| Formula | System | Method | Remark | sum of the two in-plane components of the infrared intensity per cell [km/mol] |
|---|---|---|---|---|
| SiO2(101) (α-cristobalite, 4.9 single silanols/nm²) | band of the bend of OH bonded to Si (mixed with the Si-O stretch of OH bonded to Si; motion of the slab's own bonds; one mode per cell) at the reacting site before the step O-H* + Hf(OEt)4 → O-Hf(OEt)3* + EtOH, cell area 1.6 nm² | DFT (PBEsol) | not checked against measurements; rough, from few k-points | 110 |